DFT results

* Ga/GaP(001) Schottky contact: r2SCAN meta-GGA interfacial energy γ 0.767 J/m2
* tetragonal Ca₄Sb₂O(001) on top of cubic CsPbF₃(100): r²SCAN+rVV10 with HSE06 band edges hole barrier from Ca₄Sb₂O into CsPbF₃ 2.84 eV, electron barrier from CsPbF₃ into Ca₄Sb₂O 1.44 eV
* HfW/SiO₂ interface: r2SCAN meta-GGA (remark: a learned potential made the glass) effective work function (EWF) 3.89 eV, Φm,vac (separated metal slab) 3.42 eV, W_sep (unrelaxed) 2.94 J/m2
* cubic SrO(100) deposited on cubic C(100): r²SCAN+rVV10 closest atomic contact across the interface 2.98 Å, interface dipole potential -1.10 eV
* ordered Ba₁.₇₅Sr₀.₂₅PbTiO₆ in P4̄3m: r2SCAN meta-GGA average volume per atom 14.0 Å3/atom
* tetragonal CoPt(101) deposited on tetragonal MnIr(101): r²SCAN+rVV10 work of separation (WoS) 4.64 J/m2, closest atomic contact across the interface 2.62 Å, Φ(CoPt) − Φ(MnIr) 0.113 eV
* cubic ScB₁₂(100)/hexagonal AlN(112̄0) Schottky contact: r²SCAN+rVV10 with HSE06 band edges (remark: this method failed a lab check: a barrier's change between two metals on one substrate) n-type SBH 2.73 eV, p-type SBH 2.92 eV
* Fm-3m NaF(100) on Pnma CaSc2O4(001): r²SCAN+rVV10 work of separation (WoS) 0.884 J/m2, closest atomic contact across the interface 2.29 Å, interface dipole potential -1.63 eV
* cubic Ag(100)/cubic NaBr(100) Schottky contact: r²SCAN+rVV10 with HSE06 band edges (remark: this method failed a lab check: a barrier's change between two metals on one substrate) n-type SBH 1.93 eV, p-type SBH 3.40 eV
* Zr3Re3OsBe2 in P4322: r2SCAN meta-GGA total magnetic moment per atom 0.00 μ_B/atom
* orthorhombic PtSi(011) deposited on cubic Cu(111): r²SCAN+rVV10 work of separation (WoS) 2.77 J/m2, closest atomic contact across the interface 2.21 Å, Φ(PtSi) − Φ(Cu) 0.0969 eV
* Sb4As3 in R-3m: r²SCAN+rVV10 density 6.32 g/cc, decomposition energy (negative if stable) 18 meV per atom, cohesive energy 2.89 eV/atom, N(EF) 0.10 per eV per atom